Compound; Space group; Method; Interband imaginary permittivity ε″ at 3 eV; Interband imaginary permittivity ε″ at 5 eV
HfCu2Zn; Fm-3m; r2SCAN; 9.3; 11